Within HSE06, a vacancy of Si next to interstitial H in zinc-blende SiGe [F-43m] (an ordered alloy, charge 0, spin 1/2, about Cs symmetry, nucleus: Ge with 3 Si at 2.40 to 2.50 Å and 1 H at 2.75 Å, 3.71 Å from the atom with the most spin, mean of 2 alike) (remark: rough, as it's sensitive to the k-mesh; the isotropic part lacks core polarization) is found to have an isotropic ⁷³Ge hyperfine constant of -22.5 MHz and a ⁷³Ge anisotropic hf coupling A<sub>aniso</sub> (A∥ = A<sub>iso</sub> + 2A_aniso) of -1.34 MHz.